First-principles data

According to r²SCAN on r²SCAN+rVV10 geometries, substitutional Si on the Al site at the 180° domain wall lying in the (21-30) plane of wurtzite AlN (an IDB* with a kink every 2½ cells, whose step moves those kinks, at -2% biaxial strain across the polar axis, charge +1, one defect per 81 Å² of wall) (remark: not checked against measurements; uncorrected for its images' field, which can attract the wall) has a defect–domain-wall binding energy (positive = attractive) of 0.104 eV and an absolute energy difference between the two domains of 0.000 eV.
According to PBEsol on r²SCAN+rVV10 geometries, N_O at the 180° domain wall on (100) in polar orthorhombic ZrO2 (space group Pca2_1) (with the tetragonal pattern kept and the polar layers in register, charge -1, defect at (0.25, 0.75, 0.25) of the non-polar parent's cell, 3-fold O site, one defect per 51 Å² of wall) (remark: not checked against measurements; the fixed cell favours places midway through a step; uncorrected for its images' field, which can attract the wall) has a defect–domain-wall binding energy (positive = attractive) of 0.099 eV.
According to r²SCAN+rVV10, Si in place of Zr at the 180° domain wall on (010) in polar orthorhombic (Pca21) ZrO2 (with the tetragonal pattern kept and the polar layers in register, charge 0, defect at (0, 0, 0) of the non-polar parent's cell, one defect per 54 Å² of wall) (remark: not checked against measurements; the defect partly reverses its neighbours; the wall slides freely from some places; the wall is held partway through a step, so it depends on the defects' spacing) has a defect–domain-wall binding energy (positive = attractive) of 0.871 eV.
At the HSE06 on r²SCAN+rVV10 geometries level, an O vacancy at the 180° domain boundary on the (010) plane in polar Pca2₁ HfO2 (with the tetragonal pattern reversed and the polar layers in register, which is locally Pbca, at +1% biaxial strain across the polar axis, charge +2, defect at (0.25, 0.25, 0.25) of the non-polar parent's cell, 4-fold O site, one defect per 53 Å² of wall) (remark: not checked against measurements; uncorrected for its images' field, which can attract the wall) shows a defect–domain-wall binding energy (positive = attractive) of 0.002 eV and an absolute energy difference between the two domains of 0.001 eV.